{"compound": "Ge2SiC", "space_group": "R3m", "system": "at 3 GPa", "method": "PBE", "cell volume per atom [Å^3/atom]": 15.7}
{"compound": "gamma TiAl", "method": "PET-OMat-S (machine-learned potential)", "elastic modulus C44 [GPa]": 115.2}
{"compound": "alpha-Ga2O3", "experiment": "smallest direct gap = 5.32 eV (corundum)", "method": "HSE06@PBE", "calculated min. direct gap [eV]": 4.614}
{"compound": "Cu2SiP2Cl2", "space_group": "Fmm2, no. 42", "method": "PET-OMat-S (machine-learned potential)", "remark": "without LO-TO splitting", "highest phonon wavenumber at q = 0 (without LO–TO splitting) [1/cm]": 551}